Calculations on the (021) facet of (CO2)(SO2F2) [Cmm2, #35] with r²SCAN+rVV10 yield a surface energy of 0.13 J/m².